DFT results

Hf(OMe)4 adsorbed on Mo(110), with half a layer of O in threefold hollows (2×1), coverage 0.89 per nm², intact by r2SCAN+rVV10 → shortest bond from adsorbate O to surface Mo 2.19 Å, shortest bond from adsorbate Hf to surface O 2.20 Å, largest change in Hf-O bond length on adsorption 0.293 Å, largest change in C-O bond length on adsorption 0.056 Å